Relaxed structures from a DFT study of a Si vacancy near the interface of HfO2/SiO2 on Si(001)

They can include metastable forms and reference structures, such as a clean host or a free molecule. Learned potentials proposed many of the starting structures, and made any amorphous part.

A periodic cell (H4Hf33O130Si121, charge -2), relaxed in r2SCAN:
288
Lattice="10.8885 0 0 0 10.8885 0 1.0762 -0.3654 37.9438" pbc="T T T"
O 2.806 2.722 0.096
O 8.272 8.109 0.157
Si 3.982 3.846 0.301
Si 9.417 9.262 0.279
Si 1.549 1.728 0.426
Si 1.956 7.043 0.396
Si 4.05 9.381 0.438
Si 7.157 6.973 0.505
Si 7.458 1.792 0.589
Si 9.127 3.571 0.62
Si 2.776 0.048 1.631
Si 0.189 8.136 1.562
Si 8.428 0.009 1.733
Si 5.616 2.773 1.667
Si 2.967 5.45 1.739
Si 8.253 5.383 1.808
Si 5.583 8.189 1.758
Si 0.054 2.759 1.86
Si 4.211 1.38 3.005
Si 9.723 6.789 3.026
Si 1.478 9.525 3.016
Si 1.487 4.156 3.108
Si 4.291 6.79 3.141
Si 6.976 9.568 3.079
Si 9.731 1.293 3.209
Si 6.867 4.101 3.172
Si 5.569 0.027 4.421
Si 2.87 2.744 4.408
Si 2.859 8.175 4.4
Si 8.342 8.157 4.407
Si 8.286 2.703 4.46
Si 11.009 5.478 4.492
Si 0.204 10.834 4.511
Si 5.59 5.46 4.56
Si 1.542 1.374 5.812
Si 6.926 1.372 5.825
Si 4.198 4.082 5.842
Si 9.613 4.086 5.847
Si 1.51 6.835 5.801
Si 4.224 9.527 5.788
Si 9.681 9.498 5.819
Si 6.997 6.825 5.853
Si 2.902 0.02 7.174
Si 8.316 -0.002 7.15
Si 5.569 2.725 7.198
Si 11.036 2.737 7.156
Si 2.844 5.471 7.169
Si 11.033 8.148 7.183
Si 5.606 8.186 7.178
Si 8.239 5.418 7.288
Si 9.651 1.382 8.518
Si 1.552 4.049 8.518
Si 4.235 6.809 8.536
Si 6.986 9.545 8.543
Si 1.494 9.556 8.499
Si 4.219 1.391 8.562
Si 9.691 6.784 8.562
Si 6.758 4.1 8.709
Si 2.906 8.233 9.835
Si 11.034 0.011 9.864
Si 5.665 0.064 9.885
Si 8.269 2.728 9.906
Si 3.091 2.945 9.924
Si 11.107 5.433 9.876
Si 8.313 8.136 9.909
Si 5.212 5.378 10.171
Si 1.648 1.429 10.993
Si 9.692 4.083 11.201
Si 1.696 6.749 11.187
Si 6.898 6.752 11.215
Si 4.354 9.54 11.202
Si 9.715 9.49 11.26
Si 6.961 1.4 11.361
Si 3.393 5.389 12.249
Si 3.002 0.12 12.402
Si 11.144 2.663 12.383
Si 8.328 5.446 12.572
Si 11.185 8.126 12.565
Si 5.718 8.197 12.636
Si 8.348 -0.041 12.682
Si 5.585 2.815 12.7
Si 1.789 4.042 13.495
Si 1.729 9.588 13.731
Si 9.854 1.311 13.864
Si 9.799 6.766 13.903
Si 4.384 1.264 13.966
Si 4.312 6.838 13.968
Si 7.08 4.055 14.056
Si 7.058 9.473 14.159
Si 11.143 5.148 14.925
Si 2.697 2.495 14.994
Si 0.617 0.187 15.127
Si 8.884 2.98 15.149
Si 3.33 8.692 15.188
Si 5.938 5.75 15.27
Si 5.131 10.312 15.271
Si 8.309 7.822 15.429
O 1.581 1.434 15.576
O 10.11 4.012 15.604
O 7.127 6.757 15.795
H 1.018 5.77 16.039
O 3.07 3.355 16.35
O 8.358 2.209 16.519
O 11.272 10.278 16.568
O 5.171 5.419 16.698
O 2.523 8.605 16.677
H 5.378 10.705 16.695
O 8.964 8.116 16.941
Si 1.344 9.358 17.502
Si 2.653 3.383 17.895
O 6.569 3.56 17.866
Si 7.96 2.74 17.975
O 10.113 5.939 17.964
O 1.148 3.999 18.113
Si 5.381 4.64 18.069
Si 9.845 7.527 18.16
O 11.268 8.284 18.251
O 2.721 1.895 18.521
O 9.292 3.513 18.541
O 3.908 4.169 18.603
Si 10.578 4.53 18.619
O 2.038 10.243 18.691
O 7.541 1.534 18.961
O 5.987 5.556 19.28
Si 2.116 0.763 19.47
O 9.061 7.736 19.621
O 0.609 1.276 19.859
O 6.71 10.104 19.976
Si 7.58 0.58 20.238
O 10.772 4.802 20.21
O 9.165 0.265 20.478
O 2.969 0.62 20.847
Si 6.401 5.186 20.791
Si 10.448 1.048 21.033
O 7.848 4.554 21.118
Si 9.228 7.994 21.206
Hf 6.027 8.808 21.265
O 5.299 4.16 21.442
O 6.378 6.661 21.502
O 7.096 1.246 21.628
O 10.364 8.979 21.624
O 3.275 5.779 21.66
Hf 9.758 4.487 21.787
O 10.082 2.433 21.884
O 4.177 8.253 21.899
O 7.868 8.558 22.024
O 9.359 6.594 22.086
O 1.574 7.722 22.143
O 2.849 3.171 22.162
Si 3.901 4.381 22.183
O 11.124 0.309 22.318
Si 3.036 7.205 22.365
O 5.452 10.269 22.557
Hf 3.145 1.059 22.75
O 11.306 4.831 23.146
Hf 0.72 9.258 23.119
Hf 7.594 6.63 23.302
O 2.62 9.98 23.276
Hf 6.596 0.868 23.504
O 4.905 1.955 23.558
O 1.614 1.841 23.745
O 3.856 4.61 23.846
O 6.481 5.012 23.825
Hf 10.458 1.566 23.93
O 8.429 1.996 23.994
O 8.873 4.878 23.953
O 3.359 7.218 24.043
O 5.899 7.615 24.045
Hf 4.469 9.203 24.103
Hf 1.86 3.851 24.173
Hf 10.435 6.056 24.716
O 11.475 7.852 24.655
O 10.647 10.63 24.719
O 8.726 7.461 24.774
O 6.232 10.166 24.881
Hf 7.523 3.62 25.006
Hf 5.053 5.936 24.984
O 3.728 0.353 25.068
O 11.007 3.083 25.255
O 6.59 1.69 25.524
O 1.383 5.501 25.464
Hf 4.548 2.208 25.699
O 2.729 3.032 25.903
O 5.6 4.024 25.937
Hf 2.168 7.335 26.004
O 3.725 8.789 26.015
O 6.699 6.294 26.332
O 3.765 6.036 26.504
O 8.616 9.783 26.51
O 9.794 6.017 26.597
Hf 6.836 -0.221 26.74
O 1.465 0.791 26.845
Hf 8.305 7.598 26.769
Hf 10.535 10.441 26.777
O 8.002 3.775 26.905
O 1.291 9.138 26.863
Hf 3.034 10.489 26.896
O 9.929 1.468 27.037
Hf 0.944 2.729 27.152
O 4.7 0.919 27.349
O 6.492 8.854 27.554
Hf 6.512 4.93 27.889
O 9.978 7.96 28.014
O 1.955 6.926 28.065
O 7.267 1.155 28.182
O 10.393 3.932 28.195
O 2.237 3.81 28.316
Hf 8.88 2.513 28.378
O 4.903 3.701 28.465
Hf 3.385 5.486 28.494
O 8.028 6.187 28.543
Hf 9.959 5.872 28.745
O 5.225 6.416 28.845
O 2.78 9.74 28.868
O 10.624 10.35 28.862
Hf 0.836 8.527 28.975
Hf 5.594 1.897 29.203
O 0.917 1.885 29.341
O 7.297 3.483 29.402
Hf 5.753 8.358 29.382
O 5.41 10.523 29.671
O 3.717 1.533 29.884
O 11.072 6.949 30.103
Hf 2.345 2.992 30.199
O 9.276 1.896 30.268
O 2.895 5.132 30.376
O 7.365 8.221 30.36
Hf 3.603 10.392 30.526
Hf 10.892 0.504 30.581
O 9.53 4.683 30.732
O 4.4 8.501 30.888
O 0.904 9.376 30.882
O 5.835 2.525 31.236
Hf 7.919 3.263 31.398
O 1.93 0.873 31.593
O 1.04 3.704 31.651
Si 7.698 8.412 31.931
Si 10.561 4.52 31.959
O 3.487 3.397 32.063
O 7.053 4.943 32.066
O 9.16 7.846 32.176
Hf 11.152 7.888 32.151
O 9.868 0.106 32.268
O 2.381 7.23 32.252
O 7.456 9.959 32.305
Si 4.815 2.614 32.515
Hf 2.501 5.201 32.466
O 7.793 1.712 32.604
O 11.222 5.832 32.617
O 6.489 7.601 32.749
O 3.184 9.851 32.694
Si 8.395 0.257 32.922
O 4.239 1.123 32.856
O 4.706 5.961 32.932
Si 2.722 0.49 32.991
Hf 4.036 7.968 32.968
O 9.733 3.612 33.055
Si 6.356 5.948 33.092
O 5.414 3.325 33.85
O 11.151 8.74 33.93
O 1.889 0.79 34.3
O 2.426 5.218 34.417
O 8.238 0.082 34.539
O 7.157 5.842 34.502
Si 9.95 3.451 34.73
O 3.39 7.627 34.809
O 11.477 2.893 35.046
O 8.745 2.522 35.228
O 9.22 7.473 35.22
O 3.45 2.539 35.298
O 9.604 4.928 35.268
Si 1.92 1.96 35.447
Si 5.078 2.802 35.388
Si 10.713 8.151 35.371
O 6.164 1.57 35.5
Si 8.449 6.07 35.485
Si 2.414 6.465 35.453
Si 7.779 1.251 35.566
O 11.788 6.987 35.69
O 5.397 3.803 36.624
O 10.77 9.22 36.61
O 1.818 1.266 36.896
O 2.823 5.897 36.909
O 7.82 5.999 36.97
O 8.127 0.796 37.056
H 10.661 3.601 37.212
H 5.77 9.583 37.161
O 4.045 7.882 37.883

A periodic cell (H4Hf33O130Si121, charge -1, net moment 1 μB), relaxed in r2SCAN:
288
Lattice="10.8885 0 0 0 10.8885 0 1.0762 -0.3654 37.9438" pbc="T T T"
O 2.853 2.733 0.104
O 8.314 8.111 0.162
Si 4.032 3.858 0.28
Si 9.457 9.268 0.257
Si 1.594 1.738 0.409
Si 2 7.05 0.373
Si 4.098 9.387 0.409
Si 7.196 6.973 0.487
Si 7.507 1.799 0.565
Si 9.177 3.578 0.597
Si 0.237 8.149 1.537
Si 2.824 0.054 1.604
Si 5.669 2.781 1.646
Si 8.48 0.019 1.708
Si 3.024 5.464 1.715
Si 5.628 8.195 1.734
Si 0.103 2.769 1.843
Si 8.303 5.386 1.786
Si 4.267 1.38 2.973
Si 9.776 6.795 2.992
Si 1.526 9.536 2.992
Si 7.029 9.571 3.042
Si 1.555 4.162 3.07
Si 4.338 6.806 3.125
Si 9.785 1.297 3.184
Si 6.923 4.105 3.153
Si 5.625 0.024 4.381
Si 2.925 2.742 4.374
Si 8.35 2.706 4.435
Si 0.199 5.491 4.44
Si 2.907 8.197 4.383
Si 8.397 8.166 4.37
Si 5.641 5.468 4.531
Si 0.254 10.841 4.491
Si 1.603 1.376 5.79
Si 6.985 1.357 5.775
Si 4.247 4.083 5.802
Si 9.72 4.093 5.785
Si 7.052 6.837 5.809
Si 1.554 6.855 5.773
Si 4.279 9.546 5.77
Si 9.731 9.5 5.796
Si 8.362 -0.006 7.125
Si 0.216 2.737 7.137
Si 5.642 2.721 7.126
Si 2.892 5.484 7.119
Si 5.649 8.183 7.145
Si 2.955 0.035 7.169
Si 8.366 5.441 7.182
Si 11.084 8.164 7.172
Si 4.298 1.422 8.535
Si 9.72 1.366 8.485
Si 1.592 4.101 8.494
Si 6.936 4.097 8.523
Si 4.296 6.777 8.495
Si 9.73 6.805 8.545
Si 1.566 9.541 8.502
Si 7.02 9.539 8.513
Si 8.332 2.725 9.84
Si 2.959 8.178 9.838
Si 5.681 0.041 9.858
Si 11.096 0.021 9.851
Si 3.145 2.991 9.875
Si 5.398 5.245 9.918
Si 11.113 5.439 9.872
Si 8.315 8.128 9.901
Si 1.675 1.482 11.003
Si 9.692 4.084 11.187
Si 6.869 6.699 11.168
Si 1.644 6.779 11.208
Si 4.356 9.536 11.191
Si 9.709 9.526 11.239
Si 6.994 1.397 11.278
Si 2.98 0.112 12.382
Si 11.103 2.656 12.395
Si 8.315 5.453 12.547
Si 3.054 5.473 12.589
Si 5.678 8.153 12.607
Si 11.135 8.159 12.574
Si 8.33 -0.029 12.686
Si 5.698 2.72 12.75
Si 1.577 4.036 13.675
Si 1.687 9.617 13.733
Si 4.299 1.295 13.95
Si 9.81 1.332 13.894
Si 9.734 6.797 13.905
Si 4.251 6.906 14.04
Si 7.042 4.117 14.055
Si 7.005 9.468 14.126
Si 10.976 5.179 15.041
Si 2.631 2.507 15.06
Si 0.567 0.189 15.153
Si 8.78 2.976 15.188
Si 3.285 8.768 15.224
Si 5.866 5.776 15.307
Si 5.11 10.37 15.253
Si 8.253 7.843 15.442
O 1.565 1.397 15.631
O 9.913 4.071 15.7
O 7.07 6.774 15.79
H 0.87 5.829 16.12
O 3.062 3.335 16.402
O 8.226 2.189 16.522
O 11.196 10.255 16.564
H 5.408 -0.1 16.656
O 5.12 5.42 16.724
O 2.486 8.655 16.695
O 8.923 8.111 16.941
Si 1.281 9.371 17.529
Si 2.603 3.391 17.945
O 6.492 3.556 17.891
Si 7.88 2.727 18
O 10.04 5.928 17.988
O 1.083 3.992 18.09
Si 5.324 4.652 18.112
Si 9.79 7.519 18.179
O 11.224 8.265 18.244
O 9.233 3.487 18.523
O 2.688 1.91 18.572
O 3.842 4.21 18.639
Si 10.513 4.511 18.634
O 1.96 10.27 18.701
O 7.465 1.519 18.973
O 5.953 5.574 19.295
Si 2.069 0.773 19.514
O 9.005 7.749 19.624
O 0.569 1.301 19.89
O 6.671 10.089 19.986
O 10.731 4.767 20.215
Si 7.538 0.564 20.253
O 9.131 0.267 20.456
Si 6.384 5.193 20.806
O 2.929 0.598 20.873
Si 10.397 1.049 21.053
O 7.829 4.545 21.101
Si 9.198 8 21.214
Hf 6 8.808 21.3
O 5.282 4.161 21.444
O 6.373 6.667 21.512
O 7.075 1.228 21.646
O 10.359 8.967 21.595
O 3.253 5.771 21.664
Hf 9.726 4.481 21.813
O 10.036 2.431 21.904
O 4.148 8.245 21.892
O 7.853 8.574 22.046
O 9.326 6.593 22.079
O 2.842 3.158 22.171
Si 3.886 4.376 22.192
O 1.549 7.709 22.151
O 11.056 0.296 22.334
Si 3.012 7.197 22.371
O 5.401 10.282 22.572
Hf 3.14 1.047 22.779
O 11.291 4.828 23.147
Hf 0.691 9.247 23.122
Hf 7.581 6.641 23.322
O 2.586 9.968 23.288
Hf 6.576 0.862 23.529
O 4.897 1.965 23.578
O 1.589 1.827 23.74
O 6.467 5.016 23.822
O 3.838 4.611 23.852
Hf 10.434 1.554 23.952
O 8.407 1.992 24.007
O 8.858 4.877 23.953
O 3.343 7.217 24.047
O 5.88 7.622 24.043
Hf 4.44 9.202 24.119
Hf 1.843 3.841 24.174
Hf 10.425 6.046 24.729
O 11.459 7.842 24.659
O 10.63 10.615 24.73
O 8.723 7.462 24.784
O 6.218 10.158 24.889
Hf 7.503 3.618 25.01
Hf 5.039 5.934 24.984
O 3.714 0.348 25.059
O 10.995 3.084 25.258
O 6.577 1.683 25.542
O 1.375 5.493 25.468
Hf 4.538 2.208 25.715
O 2.714 3.022 25.901
O 5.586 4.021 25.932
Hf 2.154 7.328 26.007
O 3.713 8.783 26.025
O 6.694 6.284 26.326
O 3.756 6.033 26.506
O 8.6 9.78 26.519
O 9.785 6.007 26.606
Hf 6.816 -0.232 26.752
O 1.452 0.785 26.845
Hf 8.294 7.596 26.779
Hf 10.519 10.431 26.785
O 7.993 3.768 26.904
O 1.278 9.131 26.866
Hf 3.018 10.484 26.901
O 9.92 1.462 27.033
Hf 0.935 2.724 27.156
O 4.688 0.902 27.35
O 6.487 8.832 27.554
Hf 6.505 4.925 27.891
O 9.969 7.956 28.016
O 1.944 6.917 28.068
O 7.262 1.145 28.188
O 10.385 3.925 28.198
O 2.235 3.803 28.316
Hf 8.873 2.506 28.376
O 4.9 3.683 28.456
Hf 3.376 5.482 28.492
O 8.019 6.183 28.546
Hf 9.951 5.865 28.749
O 5.22 6.402 28.845
O 2.769 9.733 28.865
O 10.616 10.344 28.869
Hf 0.83 8.522 28.975
Hf 5.592 1.89 29.204
O 0.919 1.878 29.341
O 7.295 3.48 29.401
Hf 5.756 8.342 29.386
O 5.405 10.503 29.662
O 3.719 1.52 29.889
O 11.066 6.945 30.106
Hf 2.349 2.982 30.199
O 9.275 1.891 30.268
O 2.898 5.123 30.377
O 7.371 8.215 30.362
Hf 3.6 10.377 30.521
Hf 10.894 0.5 30.582
O 9.532 4.677 30.733
O 4.397 8.485 30.884
O 0.912 9.371 30.881
O 5.842 2.515 31.233
Hf 7.922 3.256 31.394
O 1.935 0.867 31.597
O 1.046 3.697 31.649
Si 7.703 8.41 31.932
Si 10.568 4.514 31.955
O 3.494 3.389 32.065
O 7.061 4.939 32.065
Hf 11.158 7.879 32.142
O 9.165 7.847 32.186
O 9.872 0.102 32.269
O 2.387 7.221 32.252
O 7.457 9.958 32.304
Si 4.823 2.607 32.51
Hf 2.507 5.193 32.462
O 7.798 1.711 32.613
O 11.228 5.824 32.616
O 6.493 7.598 32.749
O 3.195 9.845 32.692
Si 8.4 0.254 32.918
O 4.25 1.119 32.865
O 4.715 5.953 32.935
Si 2.734 0.484 32.989
Hf 4.045 7.961 32.959
O 9.744 3.603 33.053
Si 6.365 5.945 33.088
O 5.433 3.32 33.841
O 11.177 8.733 33.923
O 1.91 0.786 34.305
O 2.432 5.21 34.416
O 8.25 0.075 34.538
O 7.174 5.84 34.497
Si 9.968 3.446 34.722
O 3.402 7.625 34.808
O 11.496 2.89 35.048
O 8.769 2.518 35.236
O 9.241 7.473 35.221
O 3.473 2.545 35.304
O 9.625 4.923 35.266
Si 1.943 1.963 35.438
Si 5.101 2.803 35.375
Si 2.428 6.461 35.444
Si 10.736 8.148 35.359
O 6.184 1.572 35.508
Si 8.471 6.067 35.47
Si 7.798 1.248 35.558
O 11.805 6.985 35.705
O 5.43 3.812 36.609
O 10.795 9.227 36.595
O 1.852 1.274 36.896
O 2.851 5.895 36.902
O 7.849 5.999 36.963
O 8.151 0.789 37.051
H 5.82 9.589 37.137
H 10.725 3.623 37.2
O 4.093 7.885 37.865

A periodic cell (H4Hf33O130Si121), relaxed in r2SCAN:
288
Lattice="10.8885 0 0 0 10.8885 0 1.0762 -0.3654 37.9438" pbc="T T T"
O 2.816 2.66 0.156
O 8.272 8.057 0.215
Si 3.99 3.788 0.31
Si 9.42 9.208 0.285
Si 1.545 1.672 0.42
Si 1.952 6.976 0.388
Si 7.155 6.914 0.506
Si 4.056 9.321 0.452
Si 7.462 1.734 0.579
Si 9.13 3.513 0.628
Si 2.767 -0.016 1.634
Si 0.188 8.07 1.566
Si 5.621 2.702 1.677
Si 2.962 5.382 1.746
Si 8.423 10.837 1.736
Si 8.248 5.318 1.815
Si 5.582 8.12 1.772
Si 10.938 2.687 1.868
Si 4.212 1.301 3.006
Si 9.724 6.719 3.026
Si 1.475 9.454 3.021
Si 1.494 4.07 3.111
Si 4.282 6.723 3.15
Si 6.978 9.498 3.082
Si 9.728 1.222 3.214
Si 6.869 4.03 3.181
Si 2.864 2.644 4.421
Si 2.849 8.103 4.413
Si 8.34 8.082 4.411
Si 5.561 10.831 4.423
Si 8.288 2.629 4.465
Si 0.133 5.402 4.481
Si 0.193 10.754 4.517
Si 5.579 5.383 4.563
Si 1.542 1.262 5.84
Si 6.921 1.287 5.809
Si 4.185 3.998 5.836
Si 9.641 4.009 5.832
Si 1.502 6.756 5.811
Si 6.983 6.75 5.85
Si 4.22 9.442 5.803
Si 9.678 9.417 5.828
Si 8.296 10.802 7.142
Si 5.568 2.645 7.175
Si 11.035 2.643 7.164
Si 2.844 5.388 7.175
Si 8.277 5.354 7.246
Si 5.588 8.095 7.198
Si 11.026 8.062 7.202
Si 2.875 10.764 7.227
Si 4.264 1.26 8.534
Si 9.648 1.278 8.5
Si 1.496 4.027 8.525
Si 6.97 9.461 8.539
Si 6.849 4.001 8.612
Si 4.214 6.71 8.566
Si 9.662 6.73 8.575
Si 1.503 9.36 8.6
Si 2.89 2.652 9.836
Si 10.979 10.759 9.846
Si 5.625 -0.074 9.91
Si 8.274 2.627 9.884
Si 11.033 5.366 9.924
Si 8.28 8.076 9.933
Si 5.446 5.349 10.044
Si 2.882 7.984 10.029
Si 1.497 1.265 11.055
Si 9.623 4.011 11.201
Si 6.963 1.286 11.303
Si 6.875 6.753 11.303
Si 4.314 9.427 11.26
Si 9.648 9.448 11.285
Si 1.502 6.565 11.442
Si 4.04 3.932 11.454
Si 2.951 0.044 12.411
Si 11.143 2.691 12.4
Si 8.317 5.428 12.589
Si 8.307 -0.08 12.72
Si 5.675 2.714 12.723
Si 11.114 8.157 12.656
Si 5.586 8.098 12.759
Si 1.893 4.345 13.108
Si 9.809 1.323 13.835
Si 1.707 9.591 13.817
Si 4.288 1.29 13.923
Si 9.72 6.808 13.937
Si 7.014 4.143 14.089
Si 4.072 6.813 14.053
Si 6.97 9.473 14.171
Si 11.151 5.188 14.82
Si 2.653 2.713 14.877
Si 0.608 0.291 15.116
Si 8.844 2.989 15.11
O 1.498 1.656 15.335
Si 5.801 5.85 15.304
Si 3.341 8.734 15.282
Si 5.088 10.427 15.307
O 10.131 4.009 15.397
Si 8.231 7.851 15.491
O 7.08 6.754 15.814
H 1.107 5.659 15.941
O 2.964 3.513 16.257
O 8.373 2.262 16.5
O 0.481 10.485 16.604
H 5.407 0.018 16.684
O 5.099 5.472 16.73
O 2.515 8.687 16.742
O 8.91 8.18 16.955
Si 1.347 9.474 17.557
Si 2.602 3.44 17.842
O 6.549 3.6 17.769
O 10.14 6.032 17.919
Si 7.949 2.806 17.963
O 1.117 4.077 18.075
Si 5.361 4.657 18.08
Si 9.819 7.603 18.179
O 11.208 8.416 18.216
O 2.649 1.914 18.363
O 9.269 3.624 18.468
O 3.887 4.147 18.563
Si 10.561 4.622 18.623
O 2.042 10.3 18.763
O 7.533 1.615 18.956
O 5.979 5.55 19.282
Si 2.124 0.865 19.469
O 9.042 7.783 19.623
O 0.627 1.386 19.861
O 6.724 10.165 19.959
Si 7.593 0.639 20.234
O 10.747 4.876 20.2
O 9.189 0.342 20.421
O 3.024 0.773 20.806
Si 6.409 5.227 20.807
Si 10.455 1.119 21.027
O 7.857 4.586 21.099
Si 9.225 8.052 21.217
Hf 6.034 8.877 21.271
O 5.304 4.206 21.452
O 6.402 6.717 21.479
O 7.124 1.292 21.628
O 3.292 5.836 21.646
O 10.378 9.031 21.592
Hf 9.756 4.542 21.812
O 10.082 2.495 21.879
O 4.188 8.307 21.871
O 7.875 8.628 22.031
O 9.353 6.65 22.08
O 1.586 7.779 22.12
O 2.85 3.237 22.169
Si 3.906 4.443 22.193
O 11.122 0.362 22.3
Si 3.048 7.263 22.352
O 5.448 10.336 22.55
Hf 3.165 1.126 22.746
O 11.317 4.887 23.141
Hf 0.731 9.307 23.103
O 2.627 10.045 23.238
Hf 7.595 6.695 23.314
Hf 6.606 0.92 23.512
O 4.914 2.011 23.563
O 1.622 1.886 23.734
O 3.857 4.677 23.849
O 6.49 5.071 23.818
Hf 10.467 1.609 23.931
O 8.882 4.925 23.936
O 8.438 2.047 23.992
O 3.366 7.282 24.029
O 5.903 7.674 24.037
Hf 4.467 9.267 24.104
Hf 1.868 3.899 24.176
O 11.486 7.896 24.637
O 10.66 -0.218 24.707
Hf 10.442 6.103 24.72
O 8.738 7.505 24.78
O 6.246 10.213 24.871
Hf 7.527 3.667 25.006
Hf 5.062 5.99 24.985
O 3.739 0.388 25.061
O 11.015 3.128 25.25
O 6.599 1.734 25.524
O 1.389 5.546 25.464
Hf 4.558 2.248 25.712
O 2.737 3.071 25.896
O 5.605 4.068 25.924
Hf 2.174 7.377 25.999
O 3.735 8.831 26.011
O 6.71 6.326 26.328
O 3.77 6.08 26.5
O 8.628 9.815 26.509
O 9.8 6.046 26.597
Hf 6.846 -0.197 26.739
O 1.476 0.826 26.84
Hf 8.312 7.631 26.779
Hf 10.546 10.477 26.769
O 8.007 3.804 26.905
O 1.295 9.169 26.861
Hf 3.043 10.524 26.901
O 9.939 1.503 27.029
Hf 0.947 2.762 27.148
O 4.709 0.943 27.348
O 6.511 8.875 27.555
Hf 6.515 4.956 27.887
O 9.979 7.98 28.026
O 1.955 6.953 28.063
O 7.276 1.177 28.179
O 10.397 3.957 28.199
O 2.244 3.833 28.313
Hf 8.885 2.538 28.376
O 4.911 3.711 28.448
Hf 3.382 5.515 28.485
O 8.031 6.207 28.546
Hf 9.962 5.895 28.747
O 5.226 6.434 28.84
O 2.784 9.761 28.866
O 10.633 10.375 28.855
Hf 0.838 8.55 28.973
Hf 5.602 1.918 29.198
O 0.923 1.907 29.343
O 7.299 3.501 29.403
Hf 5.763 8.373 29.381
O 5.415 10.53 29.663
O 3.728 1.547 29.889
O 11.076 6.968 30.112
Hf 2.356 3.008 30.192
O 9.277 1.909 30.268
O 2.907 5.15 30.373
O 7.37 8.221 30.368
Hf 3.613 10.403 30.523
Hf 10.898 0.522 30.574
O 9.532 4.689 30.749
O 4.412 8.511 30.896
O 0.907 9.392 30.883
O 5.848 2.528 31.243
Hf 7.925 3.269 31.394
O 1.938 0.885 31.596
O 1.054 3.721 31.651
Si 7.701 8.423 31.936
Si 10.572 4.529 31.966
O 3.501 3.412 32.063
O 7.062 4.946 32.081
Hf 11.153 7.898 32.141
O 9.163 7.864 32.196
O 9.877 0.111 32.265
O 2.386 7.244 32.258
O 7.454 9.974 32.3
Si 4.822 2.622 32.514
Hf 2.51 5.213 32.451
O 7.809 1.728 32.626
O 11.228 5.844 32.624
O 3.193 9.859 32.702
O 6.498 7.61 32.764
Si 8.405 0.264 32.912
O 4.242 1.138 32.875
O 4.712 5.969 32.936
Si 2.727 0.497 32.988
Hf 4.042 7.978 32.965
O 9.761 3.609 33.072
Si 6.361 5.958 33.093
O 5.414 3.323 33.865
O 11.164 8.723 33.948
O 1.895 0.788 34.305
O 2.429 5.199 34.412
O 8.256 0.069 34.535
O 7.157 5.84 34.514
Si 9.964 3.44 34.734
O 3.401 7.614 34.825
O 11.488 2.887 35.088
O 3.462 2.521 35.345
O 8.771 2.506 35.261
O 9.611 4.908 35.296
O 9.228 7.454 35.259
Si 5.089 2.782 35.387
Si 2.425 6.445 35.441
Si 10.727 8.123 35.374
O 6.181 1.558 35.513
Si 1.928 1.947 35.45
Si 8.453 6.049 35.484
Si 7.795 1.234 35.555
O 11.805 6.97 35.726
O 10.769 9.182 36.639
O 5.403 3.76 36.657
O 1.823 1.236 36.905
O 2.832 5.851 36.904
O 7.82 5.961 36.98
O 8.128 0.756 37.054
H 10.686 3.566 37.239
H 5.783 9.526 37.185
O 4.05 7.819 37.925
